* NaHF2 (No. 58): DD-r2SCANH computed band gap 13.8 eV
* BeCdZnTe3 (No. 156), Te_Zn^0 defect, calculated in a cell of 24 atoms: HSE06 computed largest eigenvalue gap in the neighborhood of the Fermi level 0.935 eV, computed HOMO-LUMO energy gap ΔE_HL 0.935 eV
* CrPd3Au2 (No. 10), Ag_Pd defect (next to 6 Au, 2 Cr and 4 Pd), 1 in every 12 substituted: HSE06 energy of substitution 0.2 eV
* (101) Nb4VGe3 surface (No. 140), 11.2 Å thick film: r²SCAN mean density of states in a window of roughly ±0.2 eV centred on E_F 0.572 states/eV per atom